Simulation summary

Q: What does r2SCAN on HSE06 geometries give for a vacant O site next to an Y atom occupying a La lattice site in hexagonal La₂O₃ (charge -1, spin 1/2, on the O site with 6 La at a mean 2.73 Å, about C1 symmetry, nucleus: La with 7 O at 2.36 to 2.84 Å, with the most spin) (remark: this charge is never the stable one; the defect's images may have set the spin's place; the isotropic part lacks core polarization)?
A: The ¹³⁹La Fermi contact hyperfine coupling is -4.47 MHz and the b(¹³⁹La) (A∥ = a_iso + 2b) is 4.48 MHz.